DFT results

Compound  Symmetry  System  Method  (2−/1−) defect level above the top of the valence band [eV]  (2−/1−) defect level below the bottom of the conduction band [eV]
monoclinic HfO2  P21/c  Ba on Hf's site next to Ta on Hf's site, net spin 0 μB at charge -1 and 1 μB at charge -2  DD-r2SCAN  5.40  1.18